Task: estimate the HSE06 result for BaBe3O4 (P-62c).
Answer: theoretical smallest direct gap 5.97 eV and theoretical fundamental gap including spin–orbit effects 5.87 eV

Q: What does HSE06 give for ordered ZnTe0.2Se0.8 (I-4m2)?
A: The theoretical smallest direct gap is 2.07 eV.

Task: estimate the HSE06 result for actinium oxyfluoride (F-43m).
Answer: theoretical smallest direct gap 6.52 eV

Task: estimate the HSE06 result for SrCaSi (Pnma).
Answer: theoretical smallest direct gap 0.86 eV

Q: What does HSE06 give for VRe2O9 (Cmc21)?
A: The theoretical smallest direct gap is 3.22 eV.

Task: estimate the HSE06 result for wolframite-type gallium orthotantalate.
Answer: theoretical smallest direct gap 5.38 eV

Task: estimate the HSE06 result for thallium gallium selenide (I4/mcm).
Answer: theoretical smallest direct gap 1.03 eV and theoretical fundamental gap including spin–orbit effects 0.83 eV
When TlGaSe2 (monoclinic, C2/c) is measured, the band gap is 1.95 eV (indirect).

Task: estimate the HSE06 result for HfV3O9 (Ama2).
Answer: theoretical smallest direct gap 2.48 eV, ρ 3.17 g cm⁻³ and decomposition energy (negative if stable) 62 meV atom⁻¹

Q: What does HSE06 give for BaErCuSe3 (Cmcm) (remark: 4f levels left out)?
A: The theoretical smallest direct gap is 2.09 eV.

Task: estimate the HSE06 result for SrPbTi2O6 (I4mm).
Answer: theoretical smallest direct gap 3.59 eV and theoretical fundamental gap including spin–orbit effects 3.20 eV
In experiments on Pb0.5Sr0.5TiO3 (alloy), the optical gap is 3.55 eV (film).

Q: What does HSE06 give for stannite CZGeS?
A: The theoretical smallest direct gap is 1.64 eV.
When Cu2ZnGeS4 (I-42m) is measured, the band gap is 2.25 eV (stannite, 300 K, direct).

Q: What does HSE06 give for Li2BiS3 (P-1)?
A: The theoretical smallest direct gap is 2.11 eV and the theoretical fundamental gap including spin–orbit effects is 1.77 eV.